Computed values

PBE-D4 predicts that ATS-type BPO4 at 400 K and 2 bar (10% SF6 in N2, emptied to 0.02 bar) has a working capacity ΔN of 0.345 mmol/g and a percentage released of 34.4 %.